formula  case  method  remark  result
otherwise H-passivated Si(001)-2×1 surface with rebonded SB steps  reaction C2H4(g) → C2H4* (addition to dangling bonds; one C atom bonds to each site) at the two atoms of the upper terrace's last dimer (bare Si and bare Si), lateral cell area of 4.73 nm²  transition-state theory on HSE06-D3(BJ)//r2SCAN+rVV10 with a ωB97M-V cluster correction  r2SCAN+rVV10 missed its lab check on barriers  base-10 logarithm of the per-site rate (s⁻¹, per free site) of barrier crossing from the gas at 1 Torr and 400 °C 4.0; base-10 logarithm of the per-site rate (s⁻¹, per free site) of barrier crossing from the gas at 1 Torr and 600 °C 3.6; base-10 logarithm of the per-site rate (s⁻¹, per free site) of barrier crossing from the gas at 1 Torr and 800 °C 3.3; base-10 logarithm of the per-site rate (s⁻¹, per free site) of barrier crossing from the gas at 1 Torr and 1000 °C 3.2; common logarithm of the rate constant in s⁻¹ for the adsorbed reactant to cross the barrier at 400 °C 11.6; common logarithm of the rate constant in s⁻¹ for the adsorbed reactant to cross the barrier at 600 °C 11.8
amorphous In-Ga-Zn-O (In:Ga:Zn = 1:3:6)  O atom (neighbours Zn at 1.92 Å (which has 3 O), Zn at 1.96 Å (4 O), Zn at 2.03 Å (3 O), In at 2.35 Å (5 O); 2.66 Å from the defect) at an O vacancy (charge 0; the missing O was bonded to 1 Ga and 3 Zn; nearest metals Zn at 1.4 Å, Ga at 1.6 Å, Zn at 2.4 Å, Zn at 2.6 Å and Zn at 3.3 Å), 1 eV broadening applied, energy calibrant: measured ZnO peak  LAK with a full core hole on r2SCAN geometries  not checked against measurements; a learned potential made the glass; includes a lasting rearrangement of the glass  O K-edge XAS peak cross-section (1st of 3 peaks) 0.98 Mb; peak absorption cross section at the oxygen K edge (2nd peak out of 3) 0.76 Mb; O K-edge XANES peak cross-section (peak 3 of 3) 0.47 Mb
amorphous Ga-Zn oxide (Ga:Zn = 1:5)  O atom (bonded to 1 Ga and 3 Zn; 3.39 Å from the defect) at interstitial H (charge +1; as a hydroxyl; nearest metals Zn at 2.4 Å, Zn at 2.6 Å, Zn at 3.1 Å, Ga at 3.1 Å and Zn at 3.1 Å)  HSE06 on r2SCAN geometries  such values missed their lab check; a learned potential made the glass; the sign means little, as η is near 1  NQCC C_Q for ¹⁷O 3.26 MHz
polar orthorhombic Hf₀.₇₅Zr₀.₂₅O₂ (space group 29) with cation-site Sr at 6.25% and compensating O vacancies on 3.12% of the O sublattice  zero external stress, single Hf₂₃Zr₇Sr₂O₆₂ SQS cell, lowest-lying free (unconstrained) switching path found, 32-f.u. cell  HSE06 on r2SCAN+rVV10 geometries  not checked against measurements  energy barrier for polarization reversal 32.8 meV per formula unit
Ga1 P1  Cd–vacancy complex (Cd_Ga–Vac_P), charge 0, atom: Cd with 3 P at 2.65 to 2.66 Å and 3 Ga at 3.12 to 3.28 Å, part of the defect  r2SCAN ΔSCF  such values missed their lab check, which had only other elements; one k-point can split like atoms by about 0.3 eV  Cd 3d XPS chemical shift vs. Cd on the Ga site (q = -1) 0.73 eV; initial-state contribution to the Cd 3d core-level shift relative to substitutional Cd on the Ga site in charge state -1 0.76 eV; core-hole screening contribution to the Cd 3d binding-energy shift with respect to substitutional Cd_Ga with charge -1 -0.03 eV
amorphous In-Ga-Zn-O (In:Ga:Zn = 3:2:1)  O atom (bonded to 3 In and 1 Zn; 2.94 Å from the defect) at an O vacancy with one H 2.0 Å away (charge -1; as H on metal; the missing O was bonded to 3 In and 1 Ga; the metals nearest to the vacant site are Ga at 1.8 Å, In at 1.8 Å, In at 2.2 Å, In at 2.4 Å and Ga at 3.8 Å)  DFT (r2SCAN)  such values missed their lab check; a learned potential made the glass; it may ionize in a larger cell; metals trap two of the electrons, and in HSE06 such forms are almost never as stable as charge +1  NQCC C_Q for ¹⁷O 3.93 MHz; quadrupolar asymmetry parameter ηQ 0.28
gas-phase oxidative addition Mo(CH2CHCH2)Cp(CO) + CH4 → MoH(CH2CHCH2)(CH3)Cp(CO)  -  transition-state theory with Eckart tunneling on PW6B95-D3(BJ)//ωB97X-D3(BJ)  the same calculation in ωB97M-V missed its lab check on rates; may be far slower at low pressure  log10 rate constant (cm3 molecule-1 s-1, 100 °C, high-P limit) -19.9; log10 rate constant (cm3 molecule-1 s-1, 200 °C, high-P limit) -18.6; log10 rate constant (cm3 molecule-1 s-1, 300 °C, high-P limit) -17.6; log10 rate constant (cm3 molecule-1 s-1, 400 °C, high-P limit) -16.9
am-Ga₂O₃  O atom (neighbours Ga at 1.91 Å (which has 4 O), Ga at 1.93 Å (5 O), Ga at 2.24 Å (5 O), Ga at 2.27 Å (5 O); 1.55 Å from the defect) at an O vacancy (charge +2; the missing O was bonded to 3 Ga; nearest metals Ga at 1.7 Å, Ga at 2.0 Å, Ga at 2.8 Å, Ga at 3.3 Å and Ga at 3.3 Å)  HSE06 ΔSCF on r2SCAN geometries  not checked against measurements; a learned potential made the glass; includes a lasting rearrangement of the glass; without the cell's charged background, about 0.2 eV higher per unit of positive charge  O 1s XPS binding energy shift vs. the mean over O atoms in the defect-free film 0.10 eV
first intermediate in the aqueous cleavage of the Si-O bond of Si(OH)2F-OH by acid hydrolysis with H3O⁺  3 further explicit waters, etchant at 1 mol/L, associative path; at this point: adduct  ωB97M-V/SMD//B3LYP-D4  -  WBI of the Si–O bond to the leaving group 0.65; intrinsic atomic orbital (IAO) charge on the Si center 1.94 e; charge of the departing O atom in the intrinsic atomic orbital basis -0.85 e
interstitial H near the interface of GeO2 on Ge(001)  2.5 Å into the Ge from interface 2, bonded to 1 O at charge +1, bonded to 1 Ge at charge -1  DFT (r2SCAN)  one site in one model; a metastable level in HSE06; includes a wider rearrangement of the stack; not converged with the cell's size; its depth differs with its charge; the same calculation in HSE06 missed its lab check  ε(+1/0) − E_VBM, Ge 0.20 eV
gaseous CF3Cl  name: chlorotrifluoromethane  G0W0@ωB97X-D3(BJ)//ωB97X-D3(BJ)  -  binding energy of occupied level 1, counted from the highest, with levels of like energy grouped 13.1 eV; binding energy of occupied level 2, counted from the highest, with levels of like energy grouped 15.2 eV; binding energy of occupied level 3, counted from the highest, with levels of like energy grouped 16.0 eV; binding energy of occupied level 4, counted from the highest, with levels of like energy grouped 16.7 eV; binding energy of occupied level 5, counted from the highest, with levels of like energy grouped 17.7 eV
rutile GeO₂  substitutional Mo impurity at the Ge site, spin state with total moment 0 μB for defect charge +2 and 1 μB for defect charge +1  DD-r2SCAN  -  ΔQ in the one-dimensional configuration coordinate diagram (+2/+1) 2.31 amu^½ Å; largest atom displacement on changing charge state, +2/+1 0.12 Å
CH₃CH₂I(ads) → CH₃CHI(ads) + H(ads) on Ir(111) at a CO precoverage of 7.8 nm⁻²  lateral cell area: 1.03 nm²  RPBE//rev-vdW-DF2  the barrier may be too high, as the path starts above the reactants' lowest state; the layer rearranges into a higher form than its reference, and a lower one may exist  transition-state energy referenced to the vapor-phase reactant 2.76 eV; coverage-induced shift of the transition-state energy from its clean-surface value, both relative to the gas phase 1.93 eV
4H-SiC  Cl–Ga complex (Cl_C–Ga_Si), 4H polytype, charge +1, spin 1/2, on the hexagonal site of C and the hexagonal site of Si, about Cs symmetry, nucleus: Cl with 3 Si at 2.22 to 2.47 Å and 1 Ga at 2.36 Å, part of the defect, 2.47 Å from the atom with the most spin  PBEsol on HSE06 geometries  -  N↑ − N↓ in the atom's Voronoi cell 0.022 electrons
amorphous In-Ga mixed oxide with a molar In-to-Ga ratio of 1:1  O atom (bonded to 1 In and 2 Ga; 2.88 Å from the defect) at interstitial H (charge -1; as a hydroxyl; nearest metals In at 2.5 Å, In at 2.5 Å, In at 2.6 Å, In at 2.8 Å and Ga at 3.0 Å)  DFT (r2SCAN)  not checked against measurements; a learned potential made the glass; metals trap two of the electrons, and in HSE06 such forms are almost never as stable as charge +1; includes a lasting rearrangement of the glass; without the cell's charged background, about 0.2 eV higher per unit of positive charge; with the core hole its sign may differ  O 1s binding energy shift in the initial-state approximation, relative to the O mean in the pristine film -0.32 eV; defect-induced initial-state shift in the O 1s binding energy of the same atom -0.29 eV
reaction Ru(cymene)(chd)* + O* → Ru(cyclo[C(C(CH3)2)CHCHC(CH3)CHCH])(chd)* + OH* on Ru(0001) precovered with 5.0 O per nm²  1.59 nm² cell, chd: 1,3-cyclohexadiene, cymene: p-cymene  harmonic transition-state theory on r2SCAN+rVV10//rev-vdW-DF2  the same calculation in rev-vdW-DF2 missed its lab check on clean surfaces' barriers; may be too fast, as any rise to the separated fragments isn't counted  log10 of the forward rate constant in s⁻¹ at 200 °C, per site at unit coverages -3.1; log10 of the forward rate constant in s⁻¹ at 300 °C, per site at unit coverages -0.2; log10 of the forward rate constant in s⁻¹ at 400 °C, per site at unit coverages 1.8